tetragonal Mg₂Rh₅BeB₂ (space group P4/mbm) / DFT-r2SCAN / nearest neighbours (Rh–B): 2.14 Å / nearest neighbours (Rh–Be): 2.46 Å / nearest neighbours (Mg–B): 2.52 Å